Computed values

crystal & space group & theory & cell volume per atom [Å^3/atom] \\
\hline
C26H38N6Ni & C2/m & r²SCAN+rVV10 & 8.9 \\